{"formula": "Zr4AuN2", "sg": "Cmcm", "xc": "DFT (r2SCAN)", "gold electric field gradient (Vzz) [×10²¹ V/m²]": 29.1, "asymmetry parameter of the electric field gradient at Au": 0.38, "modulus of the gold nuclear quadrupole coupling e²Qq/h [MHz]": 384, "highest Au NQR frequency [MHz]": 197}
{"formula": "Cr3NiIr4", "sg": "I4/mmm", "xc": "r²SCAN + SOC", "orbital moment of Ir for c-axis magnetisation [μB]": 0.052, "orbital contribution to the Ir magnetic moment with spins oriented along the a axis [μB]": 0.043}
{"formula": "RhGeTe3", "sg": "R-3", "case": "F incorporated on the Te sublattice", "xc": "hybrid DFT (HSE06)", "(+1/0) level relative to the valence band maximum [eV]": 0.28, "donor ionization energy (+1/0) [eV]": 0.32, "acceptor ionization energy (0/-1) [eV]": 0.49, "(0/-1) level's depth below the conduction band minimum [eV]": 0.11}
{"formula": "Sr4CaMn2O6S2", "sg": "P-4m2", "case": "neutral Sr vacancy, 2g site at (0, 0.5, 0.2), under Sr-rich conditions", "xc": "DFT (r2SCAN)", "remark": "ends as Ca on Sr's site beside a vacancy of Ca", "energy of formation [eV]": 3.82}
{"formula": "Fe2Co5AlB2", "sg": "P4/mbm", "xc": "r²SCAN + SOC", "orbital moment of Fe for c-axis magnetisation [μB]": 0.049, "orbital contribution to the Fe magnetic moment with spins oriented along the a axis [μB]": 0.052}
{"formula": "NiRu2IrAl4", "sg": "R-3m", "xc": "DFT (r2SCAN)", "iridium electric field gradient (Vzz) [×10²¹ V/m²]": -0.63, "asymmetry parameter of the electric field gradient at Ir": 0.00, "modulus of the iridium nuclear quadrupole coupling e²Qq/h [MHz]": 12.3, "highest Ir NQR frequency [MHz]": 6.17}
{"formula": "KIrCl4", "sg": "C2/c", "case": "193Ir nuclear gamma resonance (NGR) spectrum", "xc": "r²SCAN+rVV10", "ΔEQ(Ir) [mm/s]": 1.51, "iridium electric field gradient (Vzz) [×10²¹ V/m²]": 9.78, "asymmetry parameter of the electric field gradient at Ir": 0.06}
{"formula": "TlV3O6(SeO3)2", "sg": "P63", "xc": "r²SCAN+rVV10", "298 K rms displacement ⟨u_c²⟩^(1/2) of oxygen atoms [Å]": 0.110, "rms thermal displacement of O atoms normal to the c axis at 298 K [Å]": 0.102}
{"formula": "LaTaIr2Al", "sg": "I-4m2", "xc": "DFT (r2SCAN)", "iridium electric field gradient (Vzz) [×10²¹ V/m²]": -22.4, "asymmetry parameter of the electric field gradient at Ir": 0.98, "modulus of the iridium nuclear quadrupole coupling e²Qq/h [MHz]": 442, "highest Ir NQR frequency [MHz]": 254}
{"formula": "Sr3Ge2B6O16", "sg": "P-1", "case": "Al incorporated on the Ge sublattice, in the growth limit that most favours this defect", "xc": "r²SCAN with HSE06 band edges", "remark": "further charges may be stable", "ΔEf(q = 0) with the Fermi energy at the VBM [eV]": 1.40, "ΔEf(q = -1) with the Fermi energy at the VBM [eV]": 3.08}
{"formula": "PtCu2Zn", "sg": "Pmmn", "xc": "DFT (r2SCAN)", "platinum electric field gradient (Vzz) [×10²¹ V/m²]": -4.59, "asymmetry parameter of the electric field gradient at Pt": 0.52}
{"formula": "CoNi", "sg": "P4/nmm", "experimental value": "Co0.5Ni0.5 (alloy, Fm-3m): magnetic anisotropy constant = -0.0108 MJ/m³ (293 K, K1; composition in %)", "xc": "r²SCAN + SOC", "MAE per unit volume [MJ/m³]": -0.43, "E_MCA [meV per magnetic atom]": -0.028}
{"formula": "CaTiIr2Ga", "sg": "I-4m2", "case": "193Ir Mössbauer spectrum", "xc": "DFT (r2SCAN)", "ΔEQ(Ir) [mm/s]": -3.28, "iridium electric field gradient (Vzz) [×10²¹ V/m²]": -19.7, "asymmetry parameter of the electric field gradient at Ir": 0.70}
{"formula": "LaMnAuGe2", "sg": "I-4m2", "xc": "r²SCAN + SOC", "orbital moment of La for c-axis magnetisation [μB]": 0.004, "orbital moment of Mn for c-axis magnetisation [μB]": 0.010, "orbital moment of Au for c-axis magnetisation [μB]": 0.021, "orbital contribution to the La magnetic moment with spins oriented along the a axis [μB]": 0.001, "orbital contribution to the Mn magnetic moment with spins oriented along the a axis [μB]": 0.011, "orbital contribution to the Au magnetic moment with spins oriented along the a axis [μB]": 0.010}
{"formula": "Zr3RhIr2Ga3", "sg": "P-62m", "case": "193Ir Mössbauer spectrum", "xc": "DFT (r2SCAN)", "ΔEQ(Ir) [mm/s]": 6.33, "iridium electric field gradient (Vzz) [×10²¹ V/m²]": 41.1, "asymmetry parameter of the electric field gradient at Ir": 0.00}
{"formula": "roquesite (copper indium sulfide)", "case": "r2SCAN-optimized structure", "experimental value": "band gap = 1.5 eV (chalcopyrite, 298 K)", "xc": "G₀W₀@r²SCAN", "calculated Eg (direct) [eV]": 1.00}